Computed values

Compound; Symmetry; Functional; Shear modulus (Hill average) [GPa]; Young's modulus (Hill average) [GPa]; Elastic constant C11 [GPa]; Elastic constant C12 [GPa]; Elastic constant C13 [GPa]; Elastic constant C33 [GPa]
KRhSe₂; R3m, rhombohedral; SevenNet-l3i5 (machine-learned potential); 23.38; 61.26; 96.27; 41.83; 34.52; 74.81